Calculated properties

compound  case  theory  remark  A_iso(115In) of the atom with the highest spin population, q = +1 [MHz]
substitutional In on the As site near the In-terminated InAs(001) surface covered with HfO₂  1.1 Å into the InAs from interface 2, the lower cation-terminated (001) face of InAs against HfO2, at a site bonded to 4 In  DFT-HSE06  one site in one model; its depth differs with its charge; this method missed its lab check  -73.6